When Al5Zn2Ba in Immm is calculated with DFT-r2SCAN, the shear modulus is 43.4 GPa, the Young modulus is 106 GPa, the lateral contraction ratio ν is 0.22, the density is 4.19 g cm⁻³, the incompressibility K is 61.5 GPa and the universal anisotropic index is 0.55.
When alpha-V2CoO6 is calculated with r2SCAN+U, the shear modulus is 38.9 GPa, the Young modulus is 95.9 GPa, the lateral contraction ratio ν is 0.23, the density is 4.24 g cm⁻³, the incompressibility K is 28.9 GPa and the universal anisotropic index is 5.3.